1. amorphous InGaZnO4 cooled from the melt at 270 K/ps, Ga atom (bonded to 4 O; 2.46 Å from the defect) at interstitial H (charge -1; as a hydroxyl; nearest metals Ga at 2.5 Å, In at 2.7 Å, Zn at 3.0 Å, In at 3.4 Å and In at 3.5 Å): r²SCAN (remark: such values missed their lab check; a learned potential made the glass; it may ionize in a larger cell; metals trap two of the electrons, and in HSE06 such forms are almost never as stable as charge +1) ⁷¹Ga quadrupolar coupling constant C_Q -15.0 MHz, electric-field-gradient (EFG) asymmetry η 0.34
2. amorphous Ga2O3, Ga atom (bonded to 4 O; 3.79 Å from the defect) at interstitial H (charge +1; as a hydroxyl; nearest metals Ga at 2.5 Å, Ga at 2.6 Å, Ga at 2.6 Å, Ga at 3.2 Å and Ga at 3.3 Å): HSE06 on r²SCAN geometries (remark: such values missed their lab check; a learned potential made the glass) ⁷¹Ga quadrupolar coupling constant C_Q 14.5 MHz